bismuth fluoride (BiF5) (I4/m, #87) / HSE06 / calculated min. direct gap 4.47 eV
Li2TiGeO5 (P4/nmm) / HSE06 / calculated min. direct gap 5.90 eV / mass per unit volume 3.68 g/cc / energy above the convex hull of competing phases -1 meV atom⁻¹